At the optB86b-vdW on r²SCAN geometries level, vacancy-mediated Cu diffusion in MoN in No. 62 (on Mo's site, paired with a vacancy of Mo, axes b < c < a) (remark: the same calculation in r2SCAN missed its lab check; the perfect host can distort, which makes this less sure; a structure wasn't relaxed in its final electronic state) shows a Q at fixed vacancy concentration of 2.48 eV. At the optB86b-vdW on r²SCAN geometries level, Ni migration by the vacancy mechanism in TaC in Fm-3m (on Ta's site, paired with a vacancy of Ta) (remark: the same calculation in r2SCAN missed its lab check; a lower path may be missing) shows a Q at fixed vacancy concentration of 3.96 eV. At the RPBE on r²SCAN geometries level, vacancy-mediated Ag diffusion in NiSi in No. 62 (on Si's site, paired with a vacancy of Si, axes b < a < c) (remark: the same calculation in r2SCAN missed its lab check; an upper bound) shows a Q at fixed vacancy concentration of 1.34 eV. At the r²SCAN level, vacancy-mediated Cu diffusion in IrO2 in No. 136 (on Ir's site, paired with a vacancy of Ir) (remark: this method missed its lab check; a structure wasn't relaxed in its final electronic state) shows a Q at fixed vacancy concentration of 4.64 eV.